Task: estimate the HSE06 ΔSCF on r²SCAN+rVV10 geometries result for a surface F atom (bonded to Al; accepting an H bond from O; 0.1 Å below the adsorbate-free surface's top heavy atom) beside intact adsorbed acetylacetone (enol) on AlN(0001) with 3/4 ML of F (1 ML = one per top-layer Al atom) (coverage = 1.00/nm2) (remark: its lab check passed, but had no case like this; the slab has an unscreened polarization field; the slab's own field lowers the top's lines by roughly 0.55 eV against the substrate's; a bond of the surface opens).
Answer: core-level F 1s binding energy (from the vacuum level of the adsorbate-free surface, calibrated to one measured line) 691.43 eV

Task: estimate the PBEsol ΔSCF on r²SCAN+rVV10 geometries result for an F atom (bonded to 2 Hf of the surface) of reacted F2 (split into 2 × F (on Hf)) on amorphous HfO₂ surface at a coverage of 6.7 F atoms per nm² (coverage = 0.84/nm2) (remark: its lab check passed, but had no case like this; one small patch, and a learned potential made the glass; the surface is metastable, as it has a lower form; other products may be lower).
Answer: core-level F 1s binding energy (from the vacuum level of the adsorbate-free surface, calibrated to one measured line) 690.09 eV

Q: What does HSE06 ΔSCF on r²SCAN+rVV10 geometries give for an F atom (in CF2; bonded to C; one of 2 alike) of reacted CF2 (turned into C2H3F2 (with CH3 from the slab, on Si)) on CH₃-terminated Si(111) (one CH₃ per surface Si atom) (coverage = 0.87/nm2) (remark: other products may be lower)?
A: The core-level F 1s binding energy (from the vacuum level of the adsorbate-free surface, calibrated to one measured line) is 690.47 eV.